First-principles data

(110)-oriented NiCoGeSi surface (space group P4mm), slab thickness = 6.6 Å by DFT-PBE => computed band gap 0.0 eV
(010)-oriented ordered AlAs$_{0.5}$Sb$_{0.5}$ surface (space group Cm), slab thickness = 10.6 Å by PET-OMat-S (machine-learned potential) => surface energy 0.3 J/m²
3R-MoSSe, 2D slab, 2 ML by MACE-MPA-0+D3(BJ) (machine-learned potential) => cleavage energy 0.6 J/m²
ordered Hf$_{0.5}$Zr$_{0.5}$Br$_4$ (space group P2), substitutional S impurity at the Br site (site 2 of 4), 1/32 substitution by PET-OMat-S+D3(BJ) (machine-learned potential) => substitution energy 2.2 eV
B2 AlRh (space group Pm-3m) by rVV10 (remark: doubtful) => density of states within about 0.4 eV of the Fermi level 0.305 states/eV per atom
ordered Ge$_{0.5}$Si$_{0.5}$O$_2$ (space group P2$_1$/c) by DFT-PBEsol => energy of formation -2.2 eV per atom
CoCdCl$_4$ (space group C2/m) by rev-vdW-DF2 => mean spacing of the layers 5.685 Å
Pt8GeSi3 (space group C2/m), neutral Ge-on-Pt antisite (next to 2 Ge, 6 Pt and 2 Si), 24-atom cell, from the pure elements by AM05 (remark: doubtful: it includes the strain energy of another functional's geometry) => defect formation energy 2.1 eV
TaMoN2 (space group P3), neutral Ta vacancy (6-fold site), 36-atom cell by DFT-PBE => density of states within about 0.4 eV of the Fermi level 0.375 states/eV per atom
(001)-oriented ZrHfSr$_2$O$_6$ surface (space group P2$_1$/c), slab thickness = 8.8 Å by HSE06@PBE => computed smallest direct gap 5.103 eV
Na3LiNb4O12 (space group C2) by MACE-MPA-0+D3(BJ) (machine-learned potential) => volume 14 Å³ per atom
(001)-oriented rutile-type ruthenium dioxide surface, slab thickness = 9.4 Å by DFT-PBE => work function 4.5 eV [experimental value: RuO2 (P42/mnm): work function = 5.1 eV]